Computed values

Task: estimate the optB88-vdW//rev-vdW-DF2 result for the step MoO2Br2* + Al* → MoO2Br* + AlBr* on Mo(110) with a preadsorbed Al coverage of 14.3 nm⁻² (supercell area of 1.12 nm²) (remark: the same calculation in rev-vdW-DF2 missed its lab check on clean surfaces' barriers).
Answer: coverage-induced shift of the transition-state energy from its clean-surface value, both relative to the gas phase 1.54 eV

Q: What does rev-vdW-DF2 give for the cleavage of N2H4* into NH2NH* and H* on the (10-15) face of ruthenium predosed with 1.2 chd per square nanometre (1.69 nm² cell, chd: 1,3-cyclohexadiene) (remark: this method missed its lab check on clean surfaces' barriers; the clean surface's cell may differ in width)?
A: The coverage-induced shift of the transition-state energy from its clean-surface value, both relative to the gas phase is 0.41 eV.

Q: What does rev-vdW-DF2 give for the reaction N2H4* → 2 NH2* on Ir(111) precovered with 7.8 Cl per nm² (1.03 nm² cell) (remark: this method missed its lab check on clean surfaces' barriers; the search may have missed a lower arrangement of the layer; the saddle is mainly another motion than the bond's breaking)?
A: The coverage-induced shift of the transition-state energy from its clean-surface value, both relative to the gas phase is 0.37 eV.

Task: estimate the rev-vdW-DF2 result for the dissociation of adsorbed SiH4 into adsorbed SiH3 and H on the Br-covered, Si-terminated NbSi2(10-12) surface (6.5 Br nm⁻²) (supercell area of 1.53 nm²) (remark: this method missed its lab check on clean surfaces' barriers; the surface itself rearranges; it binds differently on the clean surface).
Answer: coverage-induced shift of the transition-state energy from its clean-surface value, both relative to the gas phase 1.22 eV

Task: estimate the r²SCAN+rVV10//rev-vdW-DF2 result for the dissociation of adsorbed SiHI2 into adsorbed SiI2 and H on the Cl-covered, Si-terminated Mo3Si(110) surface (4.4 Cl nm⁻²) (supercell area of 1.35 nm²) (remark: the same calculation in rev-vdW-DF2 missed its lab check on clean surfaces' barriers; the clean surface's value is doubtful).
Answer: coverage-induced shift of the transition-state energy from its clean-surface value, both relative to the gas phase -0.35 eV

Task: estimate the rev-vdW-DF2 result for the reaction Si2Cl6* → 2 SiCl3* on Si-terminated IrSi(011) (axes b < a < c) precovered with 19.1 Ir per nm² (supercell area of 1.57 nm²) (remark: this method missed its lab check on clean surfaces' barriers; DFT didn't follow the whole path; the saddle is mainly another motion than the bond's breaking; it binds differently on the clean surface; the clean surface's value is doubtful).
Answer: coverage-induced shift of the transition-state energy from its clean-surface value, both relative to the gas phase -0.40 eV

Task: estimate the RPBE//rev-vdW-DF2 result for the reaction SiH3CH3* → SiH2CH3* + H* on Si-terminated PtSi(011) (axes b < a < c) precovered with 4.4 PF3 per nm² (supercell area of 1.58 nm²) (remark: the layer has a lower arrangement that the search missed; counts from the reactant's rearranged layer; the search may have missed a lower arrangement of the layer).
Answer: coverage-induced shift of the transition-state energy from its clean-surface value, both relative to the gas phase 0.58 eV

Task: estimate the rev-vdW-DF2 result for the reaction Si3H8(a) + F(a) → SiH3SiH2SiH2(a) + HF(a) on Si-terminated (112) tetragonal MoSi2 precovered to 14.5 F per nm² (supercell area of 1.24 nm²) (remark: this method missed its lab check on clean surfaces' barriers; the layer has a lower arrangement that the search missed; the barrier may be far too high, as the path may not begin at the reactant's lowest pose; the surface itself rearranges; the layer rearranges into a higher form than its reference, and a lower one may exist; may include a further rebuilding of the surface).
Answer: coverage-induced shift of the transition-state energy from its clean-surface value, both relative to the gas phase 1.97 eV

Q: What does r²SCAN+rVV10//rev-vdW-DF2 give for the reaction SiCl4* → SiCl3* + Cl* on Ni-terminated δ-Ni2Si(100) (axes b < a < c) precovered with 2.9 PF3 per nm² (1.05 nm² cell) (remark: the same calculation in rev-vdW-DF2 missed its lab check on clean surfaces' barriers; the layer rearranges into a higher form than its reference, and a lower one may exist; the saddle is mainly another motion than the bond's breaking; the clean surface's value is doubtful)?
A: The coverage-induced shift of the transition-state energy from its clean-surface value, both relative to the gas phase is 0.45 eV.

Task: estimate the RPBE//rev-vdW-DF2 result for Rh(hfac)(CO)2* → Rh(CF3C(O)CC(CF3)O)(CO)2* + H* on Rh(111) at 10.2 Si per nm² precoverage (1.57 nm² cell, hfac: hexafluoroacetylacetonate) (remark: the barrier may be too high, as the path starts above the reactants' lowest state; the surface itself rearranges; it binds differently on the clean surface).
Answer: coverage-induced shift of the transition-state energy from its clean-surface value, both relative to the gas phase -1.18 eV

Task: estimate the rev-vdW-DF2 result for the reaction Cu(hfac)(cod)* → Cu(cyclo[CCH2CH2CHCHCH2CH2CH])(hfac)* + H* on Al-terminated θ-CuAl2(001) precovered with 13.7 H per nm² (1.83 nm² cell, cod: 1,5-cyclooctadiene, hfac: hexafluoroacetylacetonate) (remark: this method missed its lab check on clean surfaces' barriers; the barrier may be too high, as the path starts above the reactants' lowest state; the surface itself rearranges; the layer rearranges into a higher form than its reference, and a lower one may exist; may include a further rebuilding of the surface; a lower path, on which other bonds change too, may exist; it binds differently on the clean surface).
Answer: coverage-induced shift of the transition-state energy from its clean-surface value, both relative to the gas phase 1.28 eV

Task: estimate the rev-vdW-DF2 result for SiH2I2* dissociation to SiHI2* and H* on the Co/Si-terminated CoSi(100) surface at a preadsorbed I coverage of 5.1 nm⁻² (supercell area of 1.17 nm²) (remark: this method missed its lab check on clean surfaces' barriers; the layer rearranges into a higher form than its reference, and a lower one may exist; the search may have missed a lower arrangement of the layer; it binds differently on the clean surface; the clean surface's value is doubtful).
Answer: coverage-induced shift of the transition-state energy from its clean-surface value, both relative to the gas phase 1.84 eV